Simulation summary

DFT-r2SCAN predicts that Cl9 Cs1 W3 (P-3, no. 147) (under biaxial strain of -0.8% in the (0001) plane) (remark: doubtful: the average over energy may be far from the value at the Fermi level itself, and can even change the other way) has a density of states within about 0.4 eV of the Fermi level of 0.360 states/eV per atom. PET-OMat-S (machine-learned potential) gives 21R-SiC (R3m, no. 160) (under biaxial strain of -1.6% in the (0001) plane) an energy relative to the unstrained cell of 10.09 meV/atom and a mean in-plane stress, positive in tension of -9.924 GPa. DFT-PBEsol predicts that kesterite Cu2ZnSnS4 (under biaxial strain of -1.6% in the (001) plane) has a strain normal to the (001) plane of 2.045 %. RPBE gives Cd3Mn2Te5 (R-3m) (spins ferromagnetic) a net moment of 0.94 μB per atom.